B on Si's site with added H near the interface of SiO2 on Si(001) (model 2), 2.8 Å into the Si from interface 1 by DFT (r2SCAN) (remark: one site in one model; shallow levels aren't counted) => equilibrium charge state at EF = E_VBM of Si 0.00 e, most stable charge state for a Fermi level at the Si conduction-band edge -1 e
interstitial Cl near the interface of Si4O5N2 on Si(001), 0.1 Å into the Si from interface 2, bonded to 1 Si at charge +1, bonded to 1 Si at charge -1 by HISS (remark: one site in one model; shallow levels aren't counted; includes a wider rearrangement of the stack; the defect moves or rebonds away from this site) => equilibrium charge state at EF = E_VBM of Si 1 e, most stable charge state for a Fermi level at the Si conduction-band edge -1 e